Calculated properties

SrTiO$_{3}$/CaTiO$_{3}$ superlattice (perovskite structure, (111) orientation), stacking: 3/1 cation planes, applied stress: none, space group: P1 by r²SCAN+rVV10 (remark: not checked against measurements) -> average length of the bonds to strontium 2.709 angstrom, min. Sr bond length 2.554 angstrom, ECoN(Sr) 11.0, maximum displacement of strontium atoms from their ideal sites 0.08 angstrom, average length of the bonds to calcium 2.589 angstrom, min. Ca bond length 2.437 angstrom
SrTiO$_{3}$/BaTiO$_{3}$ superlattice (perovskite structure, (001) orientation), 3 and 1 cation planes in turn, stress-free, space group Cm by r²SCAN+rVV10 (remark: not checked against measurements; its symmetry isn't settled) -> average length of the bonds to strontium 2.757 angstrom, min. Sr bond length 2.684 angstrom, ECoN(Sr) 11.9, maximum displacement of strontium atoms from their ideal sites 0.10 angstrom, average length of the bonds to barium 2.813 angstrom, min. Ba bond length 2.750 angstrom
SrSnO$_{3}$ perovskite, P21/c phase, (111) film, biaxial strain of +2% by r²SCAN+rVV10 (remark: not checked against measurements) -> average length of the bonds to strontium 2.688 angstrom, min. Sr bond length 2.526 angstrom, ECoN(Sr) 8.3, maximum displacement of strontium atoms from their ideal sites 0.19 angstrom, average length of the bonds to tin 2.074 angstrom, min. Sn bond length 2.068 angstrom
a (110) superlattice of perovskite SrTiO3 and LaScO3, 1 and 1 cation planes in turn, stress-free, space group P21 by r²SCAN+rVV10 (remark: not checked against measurements) -> average length of the bonds to strontium 2.675 angstrom, min. Sr bond length 2.500 angstrom, ECoN(Sr) 8.6, maximum displacement of strontium atoms from their ideal sites 0.13 angstrom, average length of the bonds to lanthanum 2.584 angstrom, min. La bond length 2.365 angstrom
perovskite (SrTiO$_{3}$)_8 containing 1 Sr-site Na and 1 O-site F, lowest-energy config. found, stress = 0, SG Cm by r²SCAN+rVV10 (remark: not checked against measurements) -> average length of the bonds to strontium 2.717 angstrom, min. Sr bond length 2.559 angstrom, ECoN(Sr) 11.2, maximum displacement of strontium atoms from their ideal sites 0.16 angstrom, average length of the bonds to sodium 2.718 angstrom, min. Na bond length 2.405 angstrom
perovskite (SrTiO$_{3}$)_8 containing 4 Sr-site La and 4 Ti-site Ga, stress-free P1 structure, one SQS configuration by r²SCAN+rVV10 (remark: not checked against measurements) -> average length of the bonds to strontium 2.712 angstrom, min. Sr bond length 2.518 angstrom, ECoN(Sr) 10.4, maximum displacement of strontium atoms from their ideal sites 0.10 angstrom, average length of the bonds to lanthanum 2.643 angstrom, min. La bond length 2.423 angstrom
SrTiO$_{3}$ perovskite, (110) epilayer, biaxial strain +2%, SG Cc by r²SCAN+rVV10 (remark: not checked against measurements) -> average length of the bonds to strontium 2.761 angstrom, min. Sr bond length 2.626 angstrom, ECoN(Sr) 11.4, maximum displacement of strontium atoms from their ideal sites 0.12 angstrom, average length of the bonds to titanium 1.950 angstrom, min. Ti bond length 1.875 angstrom
RP Sr$_{4}$Zr$_{3}$O$_{10}$, P21/c, stress-free by r²SCAN+rVV10 (remark: not checked against measurements; the Ruddlesden-Popper cell can't hold tilts that may lower it) -> average length of the bonds to strontium 2.635 angstrom, min. Sr bond length 2.430 angstrom, ECoN(Sr) 7, maximum displacement of strontium atoms from their ideal sites 0.19 angstrom, average length of the bonds to zirconium 2.095 angstrom, min. Zr bond length 2.082 angstrom